zircon-type ScVO4 in I41/amd, Li substituting for Sc, 1 in 6 / HSE06 (remark: doubtful: it includes the strain energy of another functional's geometry) / substitutional energy 10.61 eV
teepleite (Na2H4BO4Cl), substitutional bromine impurity at the chlorine site, 1 out of 4 / PBEsol / substitutional energy 0.47 eV
orthorhombic perovskite TiBaO3, substitutional ruthenium impurity at the titanium site, 1 out of 6 / r2SCAN / substitutional energy 6.91 eV
LuRb3F6 in C2/m, monoclinic, substitutional oxygen impurity at the fluorine site (3-fold site), 1 out of 18 / r2SCAN+D3(BJ)-ATM / substitutional energy 4.09 eV
SnSi4 in C2/c, monoclinic, substitutional bismuth impurity at the silicon site (site 2 of 4), 1 out of 24 / SevenNet-l3i5 (machine-learned potential) / substitutional energy 0.87 eV
Cd3Zn3S4Te2 in P3m1, Sb substituting for Te (site 2 of 2), 1 in 8 / rMS-RPBEl (remark: doubtful: it includes the strain energy of another functional's geometry) / substitutional energy 1.43 eV
Sr3Ga3Ge2TaO14 in P321, trigonal, substitutional aluminum impurity at the germanium site, 1 out of 4 / r2SCAN / substitutional energy -0.60 eV
Ge3Si7C2 in P3m1, Sb substituting for Ge (next to 1 Ge and 3 Si), 1 in 12 / HSE06 (remark: doubtful: it includes the strain energy of another functional's geometry) / substitutional energy 1.22 eV
FeYSi in P4/nmm, tetragonal, substitutional titanium impurity at the yttrium site, 1 out of 8 / r2SCAN / substitutional energy 0.34 eV
V2Ta2SrO11 in Cm, monoclinic, substitutional niobium impurity at the tantalum site (site 2 of 2), 1 out of 4 / r2SCAN+rVV10 / substitutional energy 0.78 eV
Nb2ScMgN4 in P2/m, monoclinic, substitutional oxygen impurity at the nitrogen site (next to 2 Mg, 3 Nb and 1 Sc), 1 out of 16 / MS-PBEl (remark: doubtful: it includes the strain energy of another functional's geometry) / substitutional energy -2.78 eV
K2HZnSbS4 in P-1, triclinic, substitutional strontium impurity at the potassium site (9-fold site), 1 out of 8 / PBEsol+D3 (remark: doubtful: it includes the strain energy of another functional's geometry) / substitutional energy -0.75 eV
CrSiTe3 in R-3, rhombohedral, substitutional germanium impurity at the silicon site, 1 out of 6 / rev-vdW-DF2 / substitutional energy 0.09 eV
SnCoLa3 in Pm-3m, cubic, substitutional copper impurity at the cobalt site, 1 out of 8 / PBEsol (remark: doubtful) / substitutional energy 1.35 eV
Tl3PO4 in P63, hexagonal, substitutional antimony impurity at the phosphorus site, 1 out of 4 / LDA (remark: doubtful: it includes the strain energy of another functional's geometry) / substitutional energy 5.14 eV
PtSnS3Te in P3m1, trigonal, substitutional nitrogen impurity at the sulfur site (site 2 of 3), 1 out of 12 / rev-vdW-DF2 / substitutional energy 3.32 eV